trigonal Sb2Te(0001)/cubic CuCl(110) interface / r²SCAN+rVV10 with HSE06 band edges (remark: this method failed a lab check: a barrier's change between two metals on one substrate) / electron barrier height 1.34 eV / hole barrier height 1.02 eV
Pnma Sb2Se3(101) on P4/nmm LaOCl(001) / r²SCAN+rVV10 / work of separation per unit area 0.24 J m-2 / shortest distance across the interface 3.25 Å / interface dipole -0.36 eV
Ta/AlGaN2(0001) interface / r²SCAN with HSE06 band edges (remark: this method failed its lab check) / electron barrier height 1.55 eV / hole barrier height 2.63 eV
ScIr/InGaAs2(001) interface / r2SCAN / specific interfacial energy 0.43 J m-2
Fm-3m Pt(111) on Fd-3m YRh2(111) / r²SCAN+rVV10 / work of separation per unit area 4.67 J m-2 / shortest distance across the interface 2.65 Å / junction contact potential 2.18 eV
h-BN monolayer/Zr(0001) interface / r²SCAN+rVV10 with HSE06 band edges / electron barrier height 1.822 eV / hole barrier height 3.799 eV
orthorhombic SrIn2O4(001)/tetragonal Cs2HgO2(001) heterostructure / r²SCAN+rVV10 with HSE06 band edges / VBO (SrIn2O4 relative to Cs2HgO2) -0.74 eV / CBO (SrIn2O4 relative to Cs2HgO2) -0.66 eV
tetragonal Ba2CaWO6(101)/monoclinic InGa3N4(010) [wurtzite (11-20)] heterostructure / r²SCAN+rVV10 with HSE06 band edges / VBO (Ba2CaWO6 relative to InGa3N4) -0.92 eV / CBO (Ba2CaWO6 relative to InGa3N4) 1.14 eV